Computed values

| Formula | Symmetry | System | Theory | Remark | Result |
|---|---|---|---|---|---|
| 10-cation-layer free-standing (11$\bar{2}$0) slab of hexagonal wurtzite ZnO (P63mc) | - | with 1 × (O replaced by 2 Cl) on each face per 29 Å² cell | PBEsol on r2SCAN+rVV10 geometries | not checked against measurements | surface energy (mean of both faces, relative to the crystal and free HCl and H2O at 0 K) 0.09 J/m²; energy relative to the bulk wurtzite (P63mc) phase and free HCl and H2O at 0 K 15.6 meV per cation; surface reaction energy for HCl on the bare film, per O swapped for 2 Cl with H$_2$O eliminated (negative if downhill) -1.744 eV; magnitude of the vacuum-level offset between the two faces 0.01 eV |
| amorphous In-Zn oxide (In:Zn = 1:3) | - | O atom (bonded to 4 Zn; 3.35 Å from the defect) at interstitial H (charge +1; as a hydroxyl; nearest metals Zn at 2.4 Å, Zn at 2.5 Å, In at 2.6 Å, In at 2.9 Å and Zn at 2.9 Å) | r2SCAN | such values missed their lab check; a learned potential made the glass; includes a lasting rearrangement of the glass | ¹⁷O QCC (C_Q) 2.81 MHz; electric-field-gradient (EFG) asymmetry η 0.73 |
| monoclinic Ga$_2$O$_3$ | - | In$_{\mathrm{Ga}}$-S$_{\mathrm{O}}$ pair, charge +1, spin 1/2, on the O site with 3 Ga at a mean 1.91 Å and the Ga site with 6 O at a mean 2.00 Å, about C1 symmetry, nucleus: S with 2 Ga at 2.23 to 2.34 Å, 1 O at 2.39 Å and 1 In at 2.53 Å, part of the defect and with the most spin | r2SCAN on HSE06 geometries | this charge is never the stable one | ³³S NQCC -27.1 MHz; spin density integrated over the atom's Voronoi cell 0.456 electrons |
| zinc-blende GaAs | F-43m | Ga on As's site next to N on As's site, charge +1, spin 1/2, about C1 symmetry, nucleus: As with 4 Ga at 2.44 to 2.46 Å, 4.06 Å from the atom with the most spin | PBEsol on HSE06 geometries | the isotropic part lacks core polarization; in a test radical the isotropic part was over 25% off the all-electron value | ⁷⁵As isotropic hfcc 20.2 MHz; ⁷⁵As anisotropic hyperfine constant b (A∥ = a + 2b) 12.2 MHz |
| HfZrO4 | Pc | Sc on Hf's site next to a vacancy of O, on the O site with 2 Hf + 2 Zr neighbours at a mean 2.19 Å, net spin 0 μB at charge -1 and 1 μB at charge -2 | HISS | the pair isn't bound at some charges; such values missed their lab check | vertical absorption energy for exciting an electron from the defect at charge -2 to the conduction band 1.32 eV |
| hydroxylated monoclinic HfO2(-111), with 2.3 terminal OH and 2.3 bridging OH per nm² | - | reaction O-H* + WCl5 → O-WCl4* + HCl (first ligand exchange), 1.31 nm² cell | rev-vdW-DF2//r2SCAN+rVV10 | not checked against measurements; a surface atom is also pulled from its site | reaction energy at the most stable site found, from separated reactants to separated products -2.04 eV |
| OH-terminated amorphous InGaZnO$_4$ (6.9 OH nm⁻²) | - | C atom (in C6H18N3Ti; bonded to 3 H and N; one of 6 alike) of the adsorbed product of the step O-H* + Ti(NMe2)4 → O-Ti(NMe2)3* + HNMe2, coverage 0.86 per nm² | r2SCAN ΔSCF on r2SCAN+rVV10 geometries | not checked against measurements; one small patch, and a learned potential made the glass; the surface is metastable, as it has a lower form; the product may have lower forms | ΔBE(C 1s) referenced to C with 3 H neighbors and one N neighbor in gaseous Ti(NMe2)4, 8-atom average -0.61 eV; initial-state part of the C 1s shift (relative to C bonded to 3 H and N in gaseous Ti(NMe2)4, a mean over 8 such atoms) 0.27 eV; final-state (screening) part of the C 1s shift (relative to C bonded to 3 H and N in gaseous Ti(NMe2)4, a mean over 8 such atoms) -0.88 eV |
| m-O$_2$Zr | - | Ge$_{\mathrm{Zr}}$-V$_{\mathrm{O}}$ pair, charge +1, spin 1/2, on the O site with 3 Zr at a mean 2.09 Å, about C1 symmetry, nucleus: Zr with 7 O at 2.06 to 2.28 Å, 3.72 Å from the atom with the most spin | HSE06 | this charge is never the stable one; the isotropic part is numerically unsure by about 3 MHz; the isotropic part lacks core polarization | ⁹¹Zr hyperfine interaction tensor eigenvalue closest to zero -3.50 MHz; ⁹¹Zr hyperfine interaction tensor eigenvalue of second-largest magnitude -3.72 MHz; ⁹¹Zr principal hyperfine coupling constant of largest magnitude -5.69 MHz |
| Ta | P42/mnm | Pd migration by the interstitial mechanism | r2SCAN | - | net Bader charge of the Pd atom in the transition state -1.50 e; Pd magnetic moment at the saddle point 0 μ_B; relaxation volume ΔV$_{rel}$ at the transition state 22.2 Å3; minimum Pd-Ta distance at the transition state 2.33 Å |
| non-crystalline In–Ga–Zn oxide with [In]:[Ga]:[Zn] = 1:3:6 | - | O atom (bonded to 1 In and 3 Zn; 2.95 Å from the defect) at an O vacancy (charge +2; the missing O was bonded to 4 Zn; nearest metals Zn at 2.1 Å, Zn at 2.6 Å, Zn at 2.8 Å, Zn at 2.9 Å and Ga at 3.5 Å) | HSE06 on r2SCAN geometries | such values missed their lab check; a learned potential made the glass | ¹⁷O QCC (C_Q) -2.23 MHz |
| regular O atom (as a self-trapping site) near the interface of amorphous HfO2 on amorphous InGaZn4O7 | - | 3.6 Å into the amorphous HfO2 from interface 2, at a site bonded to 3 Hf | r2SCAN | one site in one model; the glass itself may hold the carrier; the same calculation in HSE06 missed its lab check | (+1/0) charge transition level above the VBM of amorphous InGaZn$_4$O$_7$ 0.18 eV |
| elementary step HCHO* + * → HCO* + H* on Rh(100) | - | - | harmonic transition-state theory on optB88-vdW//rev-vdW-DF2 | the same calculation in rev-vdW-DF2 missed its lab check on barriers | log₁₀ of the forward rate constant k$_f$ (s⁻¹) at 200 °C 12.4; log₁₀ of the forward rate constant k$_f$ (s⁻¹) at 300 °C 12.5; log₁₀ of the forward rate constant k$_f$ (s⁻¹) at 400 °C 12.6; log10 of the reverse rate constant in s⁻¹ at 300 °C, per site at unit coverages 6.6; base-10 logarithm of the reactive sticking coefficient at 300 °C 0.0 |
| protolysis reaction RuF₅(g) + HN(CH₃)₂(g) → Ru(N(CH₃)₂)F₄(g) + HF(g) | - | - | ωB97M-V//ωB97X-D3(BJ) | this method missed its lab check on transition metals' reaction enthalpies | ΔH$_r$(T = 298 K) -154.0 kJ mol⁻¹; ΔG$_r$ at 1 bar and 100 °C -141.8 kJ mol⁻¹; ΔG$_r$ at 1 bar and 200 °C -138.0 kJ mol⁻¹; ΔG$_r$ at 1 bar and 300 °C -134.4 kJ mol⁻¹; ΔG$_r$ at 1 bar and 400 °C -130.9 kJ mol⁻¹ |
| clean GaN(11-20) | - | neutral Ca atom on Ga's site, 1.14 nm² cell | HSE06-D3(BJ)//r2SCAN+rVV10 | r2SCAN+rVV10 missed its lab check; includes a rearrangement of the surface | ΔE$_{seg}$, 5th atomic layer → surface layer (< 0 if favourable) -2.69 eV |
| the aqueous oxidation of the Ge-Ge bond of GeH2(GeH3)-GeH3 (a cluster model of germanium) by H2O2 with F⁻ | - | 3 further explicit waters, etchant at 1 mol/L, its parts already together, one-step oxidation | r2SCAN-D4/SMD//B3LYP-D4 | this method missed its lab check; the change with temperature is unreliable; another saddle is lower in this method; ωB97M-V's barriers for Ge and SiGe are far above those from measured etch rates | log10 of the pseudo-first-order Eyring rate constant per bond in s⁻¹ at 80 °C and 1 mol/L preassociated etchant -7.4 |
| gaseous Zr(SiMe3)Cl3 | - | name: trichloro(trimethylsilyl)zirconium | binary-encounter-Bethe (BEB) theory on G0W0 levels//ωB97X-D3(BJ) | not checked against measurements | total cross section for ionization by electron impact at 70 eV 28.1 Å²; total cross section for ionization by electron impact at 100 eV 26.8 Å²; total cross section for ionization by electron impact at 200 eV 20.6 Å²; total cross section for ionization by electron impact at 500 eV 11.8 Å²; total cross section for ionization by electron impact at 1000 eV 7.05 Å² |